Calculated properties

Crystal	Case	Method	Remark	kB T² d ln k/dT for the reaction from the adsorbed state at 250 °C [eV]	log10 of the surface reaction rate constant relative to the adsorbed state, k in s⁻¹, T = 250 °C	log10 of the rate constant of the reverse reaction in s⁻¹ at 250 °C	Decadic logarithm of the reaction probability per incident molecule at 250 °C
amorphous SiO2 surface with an OH density of 4.1 nm⁻²	reaction [C2H2N3]* + Mo(CO)6 → [C2H2N3]Mo(CO)5* + CO at a full inhibitor layer of 1,2,4-triazole (bound by triazole + OH* → C2H2N3* + H2O; 3.4 per nm²), 10 Pa gas pressure, 1.45 nm² cell	transition-state theory on HSE06-D3(BJ)//r²SCAN+rVV10	not checked against measurements; an unconfirmed saddle; one patch of a glass that a learned potential made; the slab has a lower form; with estimated vibrations	1.45	-1.0	4.2	-12.4